Simulation summary

Calculations on MnFe<sub>2</sub>F<sub>8</sub> [#65] with HSE yield a highest magnetic moment on any atom of 4.10 μ_B, a magnetic polarization J of 0.00 T and a lowest energy among non-FM spin configurations, referenced to FM of -96 meV per magnetic atom.
With r2SCAN+rVV10, we obtain for CsCe(BO<sub>3</sub>)(CO<sub>3</sub>) [#2] a V/N of 14.4 Å^3/atom.
Calculations on Ag2HfSiO5 [P21/c] with r²SCAN yield a V/N of 13.1 Å^3/atom.
Calculations on Ti<sub>2</sub>O<sub>3</sub>(103) [#70] with r²SCAN yield an electron work function of 2.95 eV. Experiment gives Ti2O3 (R-3c) a work function of 3.9 eV (single crystal, (10-12) face, UHV cleaved).